Computed values

With TASK, we obtain for kesterite Ag2ZnGeS4 (I-4) a calculated energy difference ΔEg between the smallest direct and fundamental band gaps in TASK of 0.00 eV.

With HSE06, we obtain for VMnO4 (Cmcm, no. 63) a magnetic moment of 0.00 μ_B/atom.

With r²SCAN+rVV10, we obtain for a CoCsP(001) slab (P4/nmm, no. 129) a work function Φ of 2.37 eV.

Calculations on Cr3Mo (Cmcm, no. 63) with r²SCAN yield an incompressibility of 144 GPa.